Computed values

We ran DFT (PBEsol) on B diffusion along the Σ5 (310)[001] symmetric tilt grain boundary in fcc Rh (remark: the same calculation in r2SCAN missed its lab check) and found that its E_m(B_i) along [001] is 1.29 eV and its E_m(B_i) along [13̄0] is 1.13 eV.
When boron diffusion along the coincidence-site-lattice interface between copper (111) and titanium-terminated TiN(111) (4:3 coincidence cell, rotation angle 30°, TiN strained by -2.4% and -2.4%) is calculated with RPBE (remark: the same calculation in r2SCAN missed its lab check; an idealized interface), the E_m(B_i) along [1̄01] is 0.63 eV and the E_m(B_i) along [12̄1] is 0.63 eV.